Simulation summary

Compound, Case, Theory, Remark, Position of the band's lowest-lying mode in the harmonic approximation [cm⁻¹], Harmonic wavenumber of the highest mode in the band [cm⁻¹], ω_harm for an E-field along the surface normal [cm⁻¹], Harmonic frequency for in-plane polarization [cm⁻¹]
amorphous SiO2 with 4.1 OH per nm², "band of the antisymmetric C-H stretch of CH3 bonded to N (the 2nd highest in wavenumber of 3 such; 2 modes per cell) at the reacting site before the step O-H* + (O)2Hf(NEtMe)2* → (O)3Hf(NEtMe)* + HNEtMe (earlier: Hf(NEtMe)4 binds at O-H and loses NEtMe as HNEtMe, then the grafted group loses NEtMe as HNEtMe to another O-H), 1.5 nm² cell", r2SCAN+rVV10, "such values missed their lab check in r2SCAN+rVV10; one small patch, and a learned potential made the glass", 3032, 3052, 3033, 3050
β-phase Si3N4 (0001) surface with areal densities of 6.0 NH2/nm² and 6.0 NH/nm², "band of the scissor of NH2 bonded to Hf and Si (3 modes per cell) at the reacting site after the step N-H* + HfBr4 → N-HfBr3* + HBr, slab model with a cell area of 1.5 nm²", r2SCAN+rVV10, such values missed their lab check in r2SCAN+rVV10; the product may have lower forms, 1539, 1563, 1557, 1549